organosilicate glass (SiCOH) with 25% of the bridging O atoms replaced by CH2 (Si32C16O48H32 supercell), one HCl molecule, at one cell's lowest site, centred 2.78 Å from the nearest atom of the undisturbed glass, closest contact H to O 1.92 Å by PBE0-D3(BJ) on r2SCAN+rVV10 geometries (remark: not checked against measurements; the glass is a bond-switching model) -> solution energy (relative to the free gas, negative if bound) -0.49 eV
V2N (P-31m), W on V's site, rich limits set by the pure elements or spontaneous vacancies, ignoring other compounds by r²SCAN (remark: not checked against measurements) -> dissolution energy of W from bulk W (V-rich) 1.43 eV, dissolution energy of W from bulk W (N-rich) -0.21 eV
intermetallic NiAl (Pm-3m), C bound to the Ni vacancy, C next to 1 Ni and 4 Al, including the vacancy's formation, C taken from diamond, removed Ni referred to the pure element by r2SCAN+rVV10 on rescaled r2SCAN geometries (remark: not checked against measurements) -> energy of solution ΔE_sol (ZPE not included) 3.82 eV
fluorosilicate glass (SiOF) with 7% F (modelled as Si36F8O68), one Cl2 molecule, at one cell's lowest site, centred 3.38 Å from the nearest atom of the undisturbed glass, closest contact Cl to F 2.82 Å by PBE0-D3(BJ) on r2SCAN+rVV10 geometries (remark: not checked against measurements; the glass is a bond-switching model) -> solution energy (relative to the free gas, negative if bound) -0.54 eV